Computed values

According to SCAN+rVV10, Zn2Mg2SrO5 (C2/m, No. 12) (remark: doubtful: it includes the strain energy of another functional's geometry) has a ΔE_mix vs. C2/m SrMg4O5 and C2/m SrZn4O5 of -24.39 meV/atom.